1. H-doped Σ3 (110) twist grain boundary of bcc Mo, interstitial, 2.37 solute atoms per nm²: DFT-r2SCAN shortest H-Mo contact 1.96 Å, net Bader charge of the H solute atom -0.49 e, grain boundary expansion relative to the clean boundary, measured along the boundary normal 0.04 Å